First-principles data

Crystal	Space group	Functional	Result
Ba1 F2 O8 P2 V3	No. 5	r2SCAN+U	ρ 4.26 g/cm3
Sb3 Sn1 Sr1 Y1	No. 6	DFT-r2SCAN	ρ 5.61 g/cm3; ΔE vs. competing phases 49 meV/atom; cohesive energy 3.63 eV/atom; D(EF) 0.16 per eV per atom
V2SnC MAX phase	No. 194	DFT-PBEsol	ρ 7.33 g/cm3; ΔE vs. competing phases -6 meV/atom; D(EF) 0.74 per eV per atom
Ag3 Si1 Zr1	No. 83	DFT-r2SCAN	ρ 7.95 g/cm3; ΔE vs. competing phases 315 meV/atom; cohesive energy 3.87 eV/atom; D(EF) 0.22 per eV per atom